crystal & system & theory & remark & result \\
\hline
an isolated pair of neutral Cu and Os atoms & lowest electronic state found, head-on collision, by centre-of-mass energy & scalar-relativistic ωB97M-V & not checked against measurements & minimum internuclear distance at a collision energy of 300 eV 0.866 Å; minimum internuclear distance at a collision energy of 1000 eV 0.654 Å; minimum internuclear distance at a collision energy of 3000 eV 0.480 Å \\
an isolated pair of neutral Cl and Ru atoms & lowest electronic state found, head-on collision, by centre-of-mass energy & scalar-relativistic CCSD(T) & not checked against measurements & minimum internuclear distance at a collision energy of 1 eV 1.683 Å; minimum internuclear distance at a collision energy of 3 eV 1.617 Å; minimum internuclear distance at a collision energy of 10 eV 1.469 Å; minimum internuclear distance at a collision energy of 30 eV 1.263 Å; minimum internuclear distance at a collision energy of 100 eV 1.013 Å; minimum internuclear distance at a collision energy of 300 eV 0.794 Å \\
an isolated pair of neutral Te and Au atoms & lowest electronic state found, head-on collision, by centre-of-mass energy & scalar-relativistic r2SCAN & not checked against measurements & minimum internuclear distance at a collision energy of 1 eV 1.972 Å; minimum internuclear distance at a collision energy of 3 eV 1.895 Å; minimum internuclear distance at a collision energy of 10 eV 1.737 Å; minimum internuclear distance at a collision energy of 30 eV 1.533 Å; minimum internuclear distance at a collision energy of 100 eV 1.274 Å; minimum internuclear distance at a collision energy of 300 eV 1.028 Å \\
an isolated pair of neutral Xe and Au atoms & lowest electronic state found, head-on collision, by centre-of-mass energy & scalar-relativistic LDA & not checked against measurements & minimum internuclear distance at a collision energy of 1 eV 2.194 Å; minimum internuclear distance at a collision energy of 3 eV 2.035 Å; minimum internuclear distance at a collision energy of 10 eV 1.804 Å; minimum internuclear distance at a collision energy of 30 eV 1.561 Å; minimum internuclear distance at a collision energy of 100 eV 1.282 Å; minimum internuclear distance at a collision energy of 300 eV 1.035 Å \\
pair of neutral Ti and Ba atoms in vacuum & head-on impact, CM-frame energies, lowest electronic state obtained & scalar-relativistic ωB97M-V & not checked against measurements & minimum internuclear distance at a collision energy of 1000 eV 0.614 Å; minimum internuclear distance at a collision energy of 3000 eV 0.4334 Å \\
pair of neutral Co and Hf atoms in vacuum & head-on impact, CM-frame energies, lowest electronic state obtained & scalar-relativistic Hartree-Fock & not checked against measurements & minimum internuclear distance at a collision energy of 300 eV 0.841 Å; minimum internuclear distance at a collision energy of 1000 eV 0.637 Å; minimum internuclear distance at a collision energy of 3000 eV 0.4627 Å \\
pair of neutral Pt and Au atoms in vacuum & head-on impact, CM-frame energies, lowest electronic state obtained & scalar-relativistic MP2 & not checked against measurements; lacks spin-orbit coupling, which matters here & minimum internuclear distance at a collision energy of 1 eV 1.962 Å; minimum internuclear distance at a collision energy of 3 eV 1.886 Å; minimum internuclear distance at a collision energy of 10 eV 1.731 Å; minimum internuclear distance at a collision energy of 30 eV 1.531 Å; minimum internuclear distance at a collision energy of 100 eV 1.275 Å \\
an isolated pair of neutral Be and Hg atoms & lowest electronic state found, head-on collision, by centre-of-mass energy & scalar-relativistic LDA & not checked against measurements & minimum internuclear distance at a collision energy of 1000 eV 0.3999 Å; minimum internuclear distance at a collision energy of 3000 eV 0.2559 Å \\
an isolated pair of neutral Mg and Ag atoms & lowest electronic state found, head-on collision, by centre-of-mass energy & scalar-relativistic ωB97M-V & not checked against measurements & minimum internuclear distance at a collision energy of 1 eV 1.980 Å; minimum internuclear distance at a collision energy of 3 eV 1.793 Å; minimum internuclear distance at a collision energy of 10 eV 1.524 Å; minimum internuclear distance at a collision energy of 30 eV 1.266 Å; minimum internuclear distance at a collision energy of 100 eV 0.998 Å; minimum internuclear distance at a collision energy of 300 eV 0.748 Å \\
pair of neutral Cr and Bi atoms in vacuum & head-on impact, CM-frame energies, lowest electronic state obtained & scalar-relativistic r2SCAN & not checked against measurements; lacks spin-orbit coupling, which matters here & minimum internuclear distance at a collision energy of 1 eV 2.050 Å; minimum internuclear distance at a collision energy of 3 eV 1.929 Å; minimum internuclear distance at a collision energy of 10 eV 1.718 Å; minimum internuclear distance at a collision energy of 30 eV 1.467 Å; minimum internuclear distance at a collision energy of 100 eV 1.173 Å \\
an isolated pair of neutral Y and Ru atoms & lowest electronic state found, head-on collision, by centre-of-mass energy & scalar-relativistic LDA & not checked against measurements & minimum internuclear distance at a collision energy of 1 eV 1.589 Å; minimum internuclear distance at a collision energy of 3 eV 1.553 Å; minimum internuclear distance at a collision energy of 10 eV 1.464 Å; minimum internuclear distance at a collision energy of 30 eV 1.320 Å; minimum internuclear distance at a collision energy of 100 eV 1.109 Å; minimum internuclear distance at a collision energy of 300 eV 0.900 Å \\
an isolated pair of neutral Al and Zn atoms & lowest electronic state found, head-on collision, by centre-of-mass energy & scalar-relativistic PBE0 & not checked against measurements & minimum internuclear distance at a collision energy of 1 eV 1.992 Å; minimum internuclear distance at a collision energy of 3 eV 1.780 Å; minimum internuclear distance at a collision energy of 10 eV 1.471 Å; minimum internuclear distance at a collision energy of 30 eV 1.167 Å; minimum internuclear distance at a collision energy of 100 eV 0.891 Å; minimum internuclear distance at a collision energy of 300 eV 0.679 Å \\